First-principles data

[transition-state theory on rev-vdW-DF2//r²SCAN+rVV10] Ge(111) with every top Ge atom bearing a single Br, etch step (*Ge)3GeBr + HCl(g) → (*Ge)2GeBrCl + *GeH (HCl breaking the Ge-Ge back bond), lateral cell area of 1.25 nm² (remark: r2SCAN+rVV10 missed its lab check on barriers): log10 of the reaction rate per free site (s⁻¹) from the gas at 1 Torr and 25 °C = -47.4, log10 of the reaction rate per free site (s⁻¹) from the gas at 1 Torr and 250 °C = -26.0, log10 of the reaction rate per free site (s⁻¹) from the gas at 1 Torr and 600 °C = -14.5, log10 of the rate constant (s⁻¹) from the adsorbed state at 25 °C = -41.2, log10 of the rate constant (s⁻¹) from the adsorbed state at 250 °C = -18.9
[transition-state theory on r²SCAN+rVV10] α-cristobalite SiO₂(101) with a single-silanol density of 4.9 nm⁻², reaction O-GaMe2* + N2O → O-GaMe(OMe)* + N2 (oxidant's insertion; following O-H* + GaMe3 → O-GaMe2* + CH4; the grafted Ga is bonded to one O and one OH of the surface), periodic cell with a 1.63 nm² cross section (remark: not checked against measurements): log10 of the reaction rate per free site (s⁻¹) from the gas phase at 1 Torr and 100 °C = -20.4, log10 of the reaction rate per free site (s⁻¹) from the gas phase at 1 Torr and 200 °C = -15.4, log10 of the reaction rate per free site (s⁻¹) from the gas phase at 1 Torr and 300 °C = -12.2, log10 of the reaction rate per free site (s⁻¹) from the gas phase at 1 Torr and 400 °C = -9.9, log10 of the rate constant (s⁻¹) for reaction from the adsorbed state at 100 °C = -14.0, log10 of the rate constant (s⁻¹) for reaction from the adsorbed state at 200 °C = -8.4